First-principles data

Formula & Case & Functional & Remark & Result \\
\hline
2×2 Al-adatom reconstruction of clean AlN(0001) & reaction H2O(g) → OH* + H* (dissociative adsorption; OH goes to the Al rest atom and H to the Al adatom) at an adatom and the nearest rest atom (bare Al and bare Al), A$_{cell}$ = 1.00 nm² & transition-state theory on HSE06-D3(BJ)//r2SCAN+rVV10 & r2SCAN+rVV10 missed its lab check on barriers & log_10 k(1100 °C) for barrier crossing by the adsorbed reactant (k in s⁻¹) 12.1; log_10 k(1350 °C) for barrier crossing by the adsorbed reactant (k in s⁻¹) 12.3; log_10 k(1600 °C) for barrier crossing by the adsorbed reactant (k in s⁻¹) 12.5 \\
gas-phase dissociative electron attachment e⁻ + AlH2(NHtBu) → AlH2⁻ + NHtBu & - & r2SCAN-D4//ωB97X-D3(BJ) & not checked against measurements & thermochemical threshold at 0 K 3.17 eV \\